Simulation summary

1. monoclinic SnIn3PdCuAu2 (space group No. 6), 2 + 2 superlattice: GGA-PBE average distance from Cu to its 9 nearest neighbors 2.818 Å, average distance from Pd to its 9 nearest neighbors 2.832 Å